Simulation summary

Task: estimate the scalar-relativistic r²SCAN result for the Zr + Ag system (two neutral atoms in free space) (lowest-lying state found, central collision (b = 0), energy in the centre-of-mass frame) (remark: not checked against measurements).
Answer: classical turning point at 300 eV 0.919 angstrom, classical turning point at 1000 eV 0.686 angstrom and classical turning point at 3000 eV 0.4843 angstrom

Q: What does scalar-relativistic LDA give for the Cl + Ba system (two neutral atoms in free space) (lowest-lying state found, central collision (b = 0), energy in the centre-of-mass frame) (remark: not checked against measurements)?
A: The classical turning point at 1 eV is 1.900 angstrom, the classical turning point at 3 eV is 1.833 angstrom, the classical turning point at 10 eV is 1.673 angstrom, the classical turning point at 30 eV is 1.443 angstrom, the classical turning point at 100 eV is 1.143 angstrom and the classical turning point at 300 eV is 0.853 angstrom.

Q: What does scalar-relativistic ωB97M-V give for the Ru + Bi system (two neutral atoms in free space) (lowest-lying state found, central collision (b = 0), energy in the centre-of-mass frame) (remark: not checked against measurements; lacks spin-orbit coupling, which matters here)?
A: The classical turning point at 1 eV is 2.034 angstrom, the classical turning point at 3 eV is 1.939 angstrom, the classical turning point at 10 eV is 1.767 angstrom, the classical turning point at 30 eV is 1.547 angstrom and the classical turning point at 100 eV is 1.270 angstrom.

Q: What does scalar-relativistic LDA give for the Te + Xe system (two neutral atoms in free space) (lowest-lying state found, central collision (b = 0), energy in the centre-of-mass frame) (remark: not checked against measurements)?
A: The classical turning point at 1 eV is 2.382 angstrom, the classical turning point at 3 eV is 2.185 angstrom, the classical turning point at 10 eV is 1.921 angstrom, the classical turning point at 30 eV is 1.643 angstrom, the classical turning point at 100 eV is 1.311 angstrom and the classical turning point at 300 eV is 1.022 angstrom.

Q: What does scalar-relativistic PBE0 give for an isolated pair of neutral B and Kr atoms (lowest electronic state found, head-on collision, by centre-of-mass energy) (remark: not checked against measurements)?
A: The classical turning point at 1 eV is 2.008 angstrom, the classical turning point at 3 eV is 1.677 angstrom, the classical turning point at 10 eV is 1.354 angstrom, the classical turning point at 30 eV is 1.092 angstrom, the classical turning point at 100 eV is 0.810 angstrom and the classical turning point at 300 eV is 0.564 angstrom.

Q: What does scalar-relativistic LDA give for the C + Rb system (two neutral atoms in free space) (lowest-lying state found, central collision (b = 0), energy in the centre-of-mass frame) (remark: not checked against measurements)?
A: The classical turning point at 1 eV is 1.699 angstrom, the classical turning point at 3 eV is 1.531 angstrom, the classical turning point at 10 eV is 1.296 angstrom, the classical turning point at 30 eV is 1.071 angstrom, the classical turning point at 100 eV is 0.826 angstrom and the classical turning point at 300 eV is 0.596 angstrom.

Task: estimate the scalar-relativistic CCSD(T) result for the Li + Ba system (two neutral atoms in free space) (lowest-lying state found, central collision (b = 0), energy in the centre-of-mass frame) (remark: not checked against measurements).
Answer: classical turning point at 3000 eV 0.2106 angstrom

Q: What does scalar-relativistic MP2 give for the Mg + Lu system (two neutral atoms in free space) (lowest-lying state found, central collision (b = 0), energy in the centre-of-mass frame) (remark: not checked against measurements)?
A: The classical turning point at 1 eV is 2.488 angstrom, the classical turning point at 3 eV is 2.089 angstrom, the classical turning point at 10 eV is 1.659 angstrom, the classical turning point at 30 eV is 1.328 angstrom, the classical turning point at 100 eV is 1.012 angstrom and the classical turning point at 300 eV is 0.750 angstrom.